First-principles data

gas-phase atomization of RuF to Ru + F; CCSD(T)//ωB97X-D3(BJ) (remark: not checked against measurements; includes a large, rough spin-orbit shift; an atom's spin-orbit lowering may be too small); BDE at 0 K: 4.26 eV
the gas-phase dissociation Zr(tBu)Cl3 → ZrCl3 + tBu; r²SCAN-D4//ωB97X-D3(BJ) (remark: not checked against measurements); BDE at 0 K: 2.43 eV
gas-phase dissociation MoCp2H → MoCp2 + H; ωB97M-V//ωB97X-D3(BJ) (remark: not checked against measurements); BDE at 0 K: 2.61 eV
SiH<sub>2</sub>(PH<sub>3</sub>) → SiH<sub>2</sub> + PH<sub>3</sub> (gas phase); r²SCAN-D4//ωB97X-D3(BJ) (remark: not checked against measurements); BDE at 0 K: 1.25 eV
the gas-phase dissociation Ti(NMe2)(OH)3 → Ti(NMe2)(OH)2 + OH; r²SCAN-D4//ωB97X-D3(BJ) (remark: not checked against measurements); BDE at 0 K: 4.70 eV
the gas-phase dissociation Sb(OEt)3 → Sb(OEt)2 + OEt; r²SCAN-D4//ωB97X-D3(BJ) (remark: not checked against measurements; a structure keeps a stray imaginary mode); BDE at 0 K: 3.04 eV
gas-phase dissociation ScHEt2 → ScHEt + C2H5; PBE0-D3(BJ)//ωB97X-D3(BJ) (remark: not checked against measurements); BDE at 0 K: 2.76 eV
CoI(CO) → CoI + CO (gas phase); ωB97M-V//ωB97X-D3(BJ) (remark: not checked against measurements); BDE at 0 K: 1.54 eV
gas-phase dissociation Y(iPr-fmd)2 → Y(iPr-fmd) + iPr-fmd, iPr-fmd: N,N'-diisopropylformamidinato; ωB97M-V//ωB97X-D3(BJ) (remark: not checked against measurements); BDE at 0 K: 4.63 eV
gas-phase dissociation SH(OiPr) → SH + OiPr; CCSD(T)//ωB97X-D3(BJ) (remark: not checked against measurements); BDE at 0 K: 2.62 eV
gas-phase dissociation BMeEt → BEt + CH3; CCSD(T)//ωB97X-D3(BJ) (remark: not checked against measurements); BDE at 0 K: 3.11 eV
reaction SiBr<sub>4</sub>(g) → SiBr<sub>3</sub>(g) + Br(g); B2GP-PLYP-D3(BJ)//ωB97X-D3(BJ) (remark: not checked against measurements); BDE at 0 K: 3.71 eV
gas-phase dissociation Pd(allyl)H → Pd(allyl) + H; PBE0-D3(BJ)//ωB97X-D3(BJ) (remark: not checked against measurements); BDE at 0 K: 2.66 eV
the gas-phase dissociation InHFCl → InHF + Cl; ωB97M-V//ωB97X-D3(BJ) (remark: not checked against measurements); BDE at 0 K: 3.93 eV
gas-phase dissociation SiMe3(nBu) → SiMe3 + nBu; r²SCAN-D4//ωB97X-D3(BJ) (remark: not checked against measurements); BDE at 0 K: 3.46 eV
the gas-phase dissociation Mo(CO)2(CNMe) → Mo(CO)(CNMe) + CO, CNMe: methyl isocyanide; CCSD(T)//ωB97X-D3(BJ) (remark: not checked against measurements; some of this molecule's thresholds have a large triples correction; a ground state's spin is unsure); BDE at 0 K: 2.50 eV
gas-phase dissociation Se(NMe2) → Se + NMe2; CCSD(T)//ωB97X-D3(BJ) (remark: not checked against measurements); BDE at 0 K: 2.45 eV
the gas-phase dissociation Ta(NEtMe)3 → Ta(NEtMe)2 + NEtMe; ωB97M-V//ωB97X-D3(BJ) (remark: not checked against measurements); BDE at 0 K: 3.61 eV
the gas-phase dissociation SnClI2 → SnClI + I; ωB97M-V//ωB97X-D3(BJ) (remark: not checked against measurements); BDE at 0 K: 0.84 eV
the gas-phase dissociation ZrH2Cl → ZrH2 + Cl; CCSD(T)//ωB97X-D3(BJ) (remark: not checked against measurements; a structure keeps a stray imaginary mode); BDE at 0 K: 5.40 eV
the gas-phase dissociation B(CF3)Cl2 → B(CF3)Cl + Cl; ωB97M-V//ωB97X-D3(BJ) (remark: not checked against measurements); BDE at 0 K: 5.32 eV
the gas-phase dissociation SiI(OMe) → Si(OMe) + I; B2GP-PLYP-D3(BJ)//ωB97X-D3(BJ) (remark: not checked against measurements); BDE at 0 K: 3.14 eV
reaction ReOF<sub>5</sub>(g) → ReOF<sub>4</sub>(g) + F(g); ωB97M-V//ωB97X-D3(BJ) (remark: not checked against measurements); BDE at 0 K: 2.58 eV
gas-phase dissociation RuMe(CO)2 → Ru(CO)2 + CH3; PBE0-D3(BJ)//ωB97X-D3(BJ) (remark: not checked against measurements); BDE at 0 K: 2.23 eV